Relaxed structures from a DFT study of these cases:
- the reaction La* + DME(g) → La(DME)* (DME = 1,2-dimethoxyethane) at a top La atom (originally bonded to 8 Cl) on LaCl3(10-10)
- the reaction La(DME)* + 3 Cl* → La vacancy + LaCl3(DME)(g) (DME = 1,2-dimethoxyethane) at a top La atom (originally bonded to 8 Cl) on LaCl3(10-10)
- the reaction La* + 3 Cl* → La vacancy + LaCl3(g) at a top La atom (originally bonded to 8 Cl) on LaCl3(10-10)
- the reaction La* + 3 Cl* + DME(g) → La vacancy + LaCl3(DME)(g) (DME = 1,2-dimethoxyethane) at a top La atom (originally bonded to 8 Cl) on LaCl3(10-10)
- the etch reaction LaCl3(s) + DME(g) → LaCl3(DME)(g) (DME = 1,2-dimethoxyethane) of bulk LaCl3 (P63/m)
- a top La atom (originally bonded to 8 Cl) carrying 1 DME (DME = 1,2-dimethoxyethane) on LaCl3(10-10)

They can include metastable forms and reference structures, such as a clean host or a free molecule. Learned potentials proposed many of the starting structures, and made any amorphous part.

A slab (C4Cl72H10La24O2), relaxed in r2SCAN+rVV10 with the first 24 atoms held:
112
Lattice="14.9225 0 0 7.4612 13.1115 0 0 0 32.5" pbc="T T F"
Cl 4.605 1.092 6.001
Cl 12.065 1.092 6
Cl 4.604 5.463 6
Cl 12.065 5.463 6
Cl 12.065 9.834 6
Cl 19.526 9.833 6.001
Cl 1.692 1.092 7.381
Cl 9.152 1.092 7.381
Cl 9.153 5.463 7.381
Cl 16.614 5.463 7.381
Cl 9.153 9.833 7.381
Cl 16.614 9.833 7.381
La 3.735 3.277 7.649
La 11.196 3.277 7.649
La 11.196 7.648 7.649
La 18.657 7.647 7.649
La 11.196 12.018 7.649
La 18.657 12.018 7.649
Cl 6.613 3.278 7.957
Cl 14.074 3.277 7.956
Cl 6.613 7.648 7.957
Cl 14.074 7.648 7.956
Cl 14.074 12.018 7.957
Cl 21.535 12.018 7.956
Cl 4.5 1.092 9.487
Cl 11.957 1.092 9.478
Cl 4.498 5.457 9.485
Cl 11.958 5.464 9.486
Cl 11.96 9.839 9.485
Cl 19.42 9.832 9.486
La 7.432 1.093 9.778
La 14.885 1.092 9.766
La 7.432 5.454 9.771
La 14.885 5.462 9.763
La 7.424 9.834 9.765
La 14.893 9.842 9.77
Cl 1.929 3.273 9.97
Cl 9.402 3.276 9.97
Cl 9.395 7.649 9.97
Cl 16.856 7.647 9.969
Cl 9.39 12.022 9.971
Cl 16.864 12.021 9.97
Cl 6.305 3.269 11.398
Cl 13.728 3.263 11.384
Cl 6.285 7.634 11.374
Cl 13.746 7.661 11.372
Cl 13.768 12.028 11.397
Cl 21.189 12.032 11.384
Cl 1.145 1.092 12.48
Cl 8.657 1.095 12.49
Cl 16.084 5.45 12.455
Cl 8.645 5.453 12.477
Cl 8.621 9.845 12.458
Cl 16.108 9.84 12.473
Cl 12.968 5.484 13.837
Cl 20.431 9.811 13.836
Cl 5.553 1.092 13.91
Cl 5.527 5.435 13.882
Cl 12.99 9.858 13.876
Cl 12.968 1.096 13.993
La 7.53 3.266 14.118
La 14.924 3.283 14.072
La 7.477 7.646 14.063
La 14.939 7.648 14.06
La 7.458 12.013 14.075
La 14.996 12.029 14.115
Cl 17.876 7.61 14.334
Cl 10.412 7.681 14.336
Cl 2.946 3.256 14.366
Cl 10.426 3.256 14.446
Cl 10.406 12.038 14.368
Cl 17.889 12.041 14.436
Cl 0.822 1.087 15.921
Cl 8.282 5.498 15.894
Cl 15.765 5.464 15.876
Cl 8.303 9.835 15.882
Cl 15.746 9.794 15.887
Cl 8.347 1.094 15.972
La 3.722 1.09 16.195
La 3.717 5.447 16.184
La 11.156 5.508 16.163
La 11.184 9.845 16.178
La 18.622 9.789 16.155
La 11.266 1.098 16.466
Cl 5.754 3.273 16.498
Cl 13.213 3.405 16.454
Cl 5.754 7.642 16.456
Cl 13.214 7.652 16.455
Cl 20.671 11.905 16.453
Cl 13.224 12.02 16.49
Cl 17.765 7.598 17.842
Cl 10.301 7.701 17.846
Cl 2.818 3.252 17.859
Cl 10.266 3.449 17.894
Cl 17.722 11.846 17.872
Cl 10.307 12.018 17.866
H 14.252 2.004 18.297
H 7.234 12.7 18.454
O 12.442 1.136 18.721
C 13.808 1.432 19.11
C 14.648 0.211 19.354
H 10.549 0.922 19.496
H 0.751 0.559 19.562
H 7.341 10.745 19.714
C 11.564 1.058 19.862
H 13.765 2.066 19.999
H 11.619 1.995 20.418
O 21.602 12.578 20.439
H 11.852 0.212 20.482
C 7.405 11.374 20.611
H 8.464 11.579 20.814
H 6.969 10.848 21.457

A slab (C4Cl72H10La24O2), relaxed in r2SCAN+rVV10 with the first 24 atoms held:
112
Lattice="14.9225 0 0 7.4612 13.1115 0 0 0 32.5" pbc="T T F"
Cl 4.605 1.092 6.001
Cl 12.065 1.092 6
Cl 4.604 5.463 6
Cl 12.065 5.463 6
Cl 12.065 9.834 6
Cl 19.526 9.833 6.001
Cl 1.692 1.092 7.381
Cl 9.152 1.092 7.381
Cl 9.153 5.463 7.381
Cl 16.614 5.463 7.381
Cl 9.153 9.833 7.381
Cl 16.614 9.833 7.381
La 3.735 3.277 7.649
La 11.196 3.277 7.649
La 11.196 7.648 7.649
La 18.657 7.647 7.649
La 11.196 12.018 7.649
La 18.657 12.018 7.649
Cl 6.613 3.278 7.957
Cl 14.074 3.277 7.956
Cl 6.613 7.648 7.957
Cl 14.074 7.648 7.956
Cl 14.074 12.018 7.957
Cl 21.535 12.018 7.956
Cl 4.499 1.092 9.486
Cl 11.957 1.092 9.479
Cl 4.498 5.458 9.486
Cl 11.958 5.464 9.486
Cl 11.959 9.838 9.485
Cl 19.419 9.833 9.485
La 7.434 1.091 9.778
La 14.886 1.092 9.769
La 7.43 5.456 9.769
La 14.885 5.46 9.766
La 7.424 9.837 9.766
La 14.892 9.838 9.771
Cl 1.93 3.274 9.971
Cl 9.401 3.275 9.969
Cl 16.856 7.645 9.97
Cl 9.394 7.651 9.969
Cl 9.392 12.022 9.97
Cl 16.863 12.019 9.97
Cl 6.303 3.269 11.393
Cl 13.729 3.265 11.385
Cl 6.282 7.642 11.371
Cl 13.747 7.657 11.376
Cl 13.765 12.023 11.394
Cl 21.192 12.032 11.386
Cl 1.147 1.091 12.479
Cl 8.653 1.088 12.484
Cl 16.082 5.45 12.462
Cl 8.645 5.459 12.466
Cl 16.106 9.836 12.473
Cl 8.621 9.85 12.459
Cl 12.97 5.479 13.85
Cl 5.552 1.088 13.898
Cl 5.528 5.444 13.869
Cl 20.432 9.823 13.852
Cl 12.99 9.851 13.88
Cl 12.97 1.089 13.984
La 7.528 3.271 14.105
La 14.921 3.282 14.079
La 14.94 7.645 14.07
La 7.482 7.652 14.058
La 7.46 12.019 14.089
La 14.989 12.021 14.11
Cl 17.876 7.614 14.339
Cl 10.417 7.682 14.338
Cl 2.95 3.262 14.364
Cl 10.422 3.259 14.423
Cl 10.409 12.032 14.364
Cl 17.887 12.036 14.437
Cl 0.839 1.103 15.911
Cl 8.281 5.507 15.876
Cl 15.762 5.452 15.894
Cl 8.299 9.833 15.883
Cl 15.749 9.792 15.889
Cl 8.33 1.086 15.959
La 3.735 1.088 16.185
La 3.727 5.449 16.176
La 11.155 5.5 16.17
La 11.178 9.844 16.186
La 18.628 9.794 16.168
La 11.229 1.1 16.436
Cl 5.773 3.279 16.476
Cl 13.198 3.364 16.463
Cl 5.756 7.64 16.454
Cl 13.216 7.649 16.464
Cl 20.682 11.936 16.494
Cl 13.224 12.014 16.49
Cl 17.766 7.595 17.843
Cl 10.301 7.695 17.845
Cl 2.872 3.256 17.864
Cl 10.208 3.453 17.854
Cl 17.71 11.838 17.878
Cl 10.297 12.039 17.856
H 14.207 1.361 18.161
H 14.924 3.641 18.607
O 12.271 1.169 18.73
C 13.674 1.009 19.043
H 21.348 13.054 19.176
H 10.379 1.071 19.498
C 14.727 3.953 19.636
H 14.326 4.966 19.628
C 11.4 1.077 19.868
H 15.671 3.941 20.194
C 14.109 1.767 20.284
O 13.759 3.131 20.269
H 11.587 0.144 20.405
H 15.196 1.629 20.376
H 11.543 1.947 20.508
H 13.653 1.333 21.177

A slab (C4Cl72H10La24O2), relaxed in r2SCAN+rVV10 with the first 24 atoms held:
112
Lattice="14.9225 0 0 7.4612 13.1115 0 0 0 32.5" pbc="T T F"
Cl 4.605 1.092 6.001
Cl 12.065 1.092 6
Cl 4.604 5.463 6
Cl 12.065 5.463 6
Cl 12.065 9.834 6
Cl 19.526 9.833 6.001
Cl 1.692 1.092 7.381
Cl 9.152 1.092 7.381
Cl 9.153 5.463 7.381
Cl 16.614 5.463 7.381
Cl 9.153 9.833 7.381
Cl 16.614 9.833 7.381
La 3.735 3.277 7.649
La 11.196 3.277 7.649
La 11.196 7.648 7.649
La 18.657 7.647 7.649
La 11.196 12.018 7.649
La 18.657 12.018 7.649
Cl 6.613 3.278 7.957
Cl 14.074 3.277 7.956
Cl 6.613 7.648 7.957
Cl 14.074 7.648 7.956
Cl 14.074 12.018 7.957
Cl 21.535 12.018 7.956
Cl 4.504 1.087 9.488
Cl 11.951 1.091 9.477
Cl 4.496 5.454 9.488
Cl 11.957 5.475 9.489
Cl 11.966 9.839 9.484
Cl 19.415 9.83 9.477
La 7.442 1.082 9.777
La 14.877 1.081 9.764
La 7.429 5.462 9.766
La 14.885 5.469 9.76
La 7.417 9.837 9.772
La 14.905 9.843 9.78
Cl 1.923 3.267 9.97
Cl 9.402 3.276 9.972
Cl 9.39 7.659 9.972
Cl 16.863 7.655 9.973
Cl 9.387 12.015 9.972
Cl 16.872 12.016 9.969
Cl 6.312 3.252 11.379
Cl 13.706 3.27 11.358
Cl 6.264 7.649 11.375
Cl 13.776 7.69 11.387
Cl 13.786 12.015 11.404
Cl 21.156 12.014 11.387
Cl 16.083 5.454 12.433
Cl 1.1 1.053 12.46
Cl 8.695 1.059 12.501
Cl 8.642 5.482 12.456
Cl 8.566 9.858 12.479
Cl 16.152 9.873 12.531
Cl 5.525 5.421 13.827
Cl 12.962 5.527 13.809
Cl 5.563 1.061 13.88
Cl 20.383 9.815 13.944
Cl 13.019 9.868 13.916
Cl 12.914 1.099 13.953
La 14.9 3.277 14.011
La 7.524 3.284 14.067
La 7.437 7.657 14.071
La 14.972 7.651 14.095
La 7.37 12.009 14.124
La 15.002 12.026 14.142
Cl 2.934 3.198 14.282
Cl 10.387 7.729 14.323
Cl 10.439 3.315 14.417
Cl 17.873 7.571 14.374
Cl 10.373 12.005 14.353
Cl 17.822 12.028 14.858
Cl 0.797 1.093 15.849
Cl 15.732 5.393 15.817
Cl 8.334 1.22 15.921
Cl 8.28 5.494 15.861
Cl 8.248 9.84 15.913
Cl 15.768 9.764 16.008
La 3.698 1.065 16.142
La 3.698 5.339 16.13
La 11.151 5.568 16.134
La 11.148 9.858 16.185
Cl 13.207 3.456 16.425
La 18.674 9.6 16.416
La 11.286 1.268 16.468
Cl 5.741 3.239 16.46
Cl 5.76 7.506 16.502
Cl 13.203 7.66 16.468
Cl 13.235 12.037 16.518
Cl 20.592 12.017 16.586
H 16.044 12.254 17.59
Cl 2.784 3.154 17.82
Cl 10.274 7.723 17.839
Cl 10.275 12.038 17.847
Cl 10.278 3.559 17.926
Cl 17.679 7.234 17.857
H 14.478 2.059 18.126
O 10.137 0.166 18.452
C 16.293 12.676 18.557
H 14.546 0.384 18.731
O 12.669 1.289 18.714
H 8.094 0.322 18.829
C 14.099 1.371 18.87
Cl 18.636 10.292 18.947
H 16.337 11.875 19.294
H 19.917 12.523 19.563
C 12.135 0.442 19.74
C 10.643 0.539 19.748
H 14.321 1.751 19.87
H 10.296 1.55 19.983
H 17.723 12.945 20.489
H 12.514 0.781 20.711

A slab (C4Cl72H10La24O2), relaxed in r2SCAN+rVV10 with the first 24 atoms held:
112
Lattice="14.9225 0 0 7.4612 13.1115 0 0 0 32.5" pbc="T T F"
Cl 4.605 1.092 6.001
Cl 12.065 1.092 6
Cl 4.604 5.463 6
Cl 12.065 5.463 6
Cl 12.065 9.834 6
Cl 19.526 9.833 6.001
Cl 1.692 1.092 7.381
Cl 9.152 1.092 7.381
Cl 9.153 5.463 7.381
Cl 16.614 5.463 7.381
Cl 9.153 9.833 7.381
Cl 16.614 9.833 7.381
La 3.735 3.277 7.649
La 11.196 3.277 7.649
La 11.196 7.648 7.649
La 18.657 7.647 7.649
La 11.196 12.018 7.649
La 18.657 12.018 7.649
Cl 6.613 3.278 7.957
Cl 14.074 3.277 7.956
Cl 6.613 7.648 7.957
Cl 14.074 7.648 7.956
Cl 14.074 12.018 7.957
Cl 21.535 12.018 7.956
Cl 4.503 1.092 9.487
Cl 11.952 1.092 9.473
Cl 4.5 5.457 9.486
Cl 11.956 5.466 9.486
Cl 11.961 9.84 9.485
Cl 19.417 9.829 9.486
La 7.437 1.092 9.78
La 14.882 1.092 9.771
La 7.434 5.455 9.769
La 14.883 5.455 9.766
La 7.422 9.841 9.767
La 14.895 9.84 9.768
Cl 1.929 3.272 9.97
Cl 9.404 3.274 9.97
Cl 16.854 7.643 9.971
Cl 9.394 7.653 9.972
Cl 9.39 12.024 9.971
Cl 16.865 12.022 9.97
Cl 6.311 3.269 11.395
Cl 13.715 3.257 11.379
Cl 6.285 7.633 11.373
Cl 13.744 7.663 11.372
Cl 13.772 12.028 11.395
Cl 21.175 12.04 11.379
Cl 1.128 1.092 12.481
Cl 8.663 1.093 12.501
Cl 16.06 5.43 12.457
Cl 8.665 5.45 12.474
Cl 16.125 9.845 12.473
Cl 8.598 9.867 12.457
Cl 12.951 5.467 13.827
Cl 20.413 9.829 13.827
Cl 5.562 1.092 13.908
Cl 5.533 5.431 13.868
Cl 12.994 9.866 13.867
Cl 12.951 1.092 14.041
La 14.939 7.638 14.05
La 7.535 3.282 14.109
La 14.873 3.256 14.094
La 7.481 7.658 14.051
La 7.412 12.041 14.095
La 14.997 12.015 14.108
Cl 17.873 7.578 14.309
Cl 10.411 7.72 14.309
Cl 2.936 3.253 14.356
Cl 10.397 12.044 14.356
Cl 10.4 3.205 14.561
Cl 17.862 12.089 14.553
Cl 0.843 1.093 15.902
Cl 15.739 5.448 15.875
Cl 8.291 5.525 15.872
Cl 8.276 9.85 15.875
Cl 15.751 9.77 15.868
Cl 8.29 1.093 16.002
La 11.181 5.55 16.139
La 18.642 9.748 16.134
La 3.721 1.093 16.174
La 3.703 5.429 16.163
La 11.164 9.869 16.162
Cl 5.754 7.621 16.442
Cl 13.218 7.677 16.442
Cl 5.764 3.281 16.498
Cl 13.187 3.346 16.522
Cl 13.227 12.014 16.499
Cl 20.644 11.95 16.528
La 11.095 1.093 16.748
Cl 17.761 7.556 17.831
Cl 10.303 7.746 17.832
Cl 2.831 3.245 17.859
Cl 10.294 12.053 17.859
H 14.277 0.93 17.997
Cl 10.314 3.716 17.997
Cl 17.742 11.597 17.972
H 7.77 1.281 18.546
O 12.445 1.066 18.911
C 13.878 1.204 18.967
O 9.71 1.136 19.151
H 14.144 2.238 19.195
C 8.327 0.834 19.363
H 15.63 12.864 19.376
H 14.268 0.524 19.727
C 11.838 1.463 20.151
H 11.749 2.553 20.163
C 10.501 0.798 20.282
H 8.006 1.276 20.31
H 18.065 12.821 20.352
H 12.479 1.139 20.975
H 10.015 1.171 21.192

A molecule (C4Cl3H10LaO2), relaxed in r2SCAN+rVV10:
20
C4Cl3H10LaO2
La -0.909 -1.829 0.603
Cl -1.19 -3.667 -1.275
Cl -3.178 -1.318 1.824
Cl 1.166 -2.126 2.194
O -0.434 0.693 1.059
C -0.505 1.09 2.439
C 0.781 1.11 0.435
C 0.618 0.91 -1.044
O 0.241 -0.451 -1.28
C 0.257 -0.771 -2.682
H -1.445 0.702 2.824
H 0.336 0.665 2.993
H -0.494 2.18 2.5
H 1.615 0.518 0.833
H 0.961 2.17 0.641
H -0.16 1.568 -1.447
H 1.564 1.121 -1.553
H -0.419 -0.103 -3.221
H -0.077 -1.801 -2.775
H 1.273 -0.662 -3.066

A molecule (C4Cl3H10LaO2), relaxed in r2SCAN+rVV10:
20
C4Cl3H10LaO2
La -0.413 0.916 1.907
Cl -2.965 1.026 2.545
Cl 0.844 -1.363 2.33
Cl 1.007 2.993 2.679
O 0.896 1.187 -0.305
C 2.314 1.006 -0.137
C 0.364 0.578 -1.49
C -0.283 -0.735 -1.143
O -1.28 -0.444 -0.162
C -2.079 -1.593 0.162
H 2.579 1.497 0.798
H 2.561 -0.056 -0.083
H 2.838 1.487 -0.964
H -0.38 1.27 -1.89
H 1.156 0.443 -2.23
H -0.754 -1.172 -2.031
H 0.437 -1.449 -0.727
H -2.606 -1.931 -0.732
H -1.442 -2.389 0.556
H -2.793 -1.272 0.917
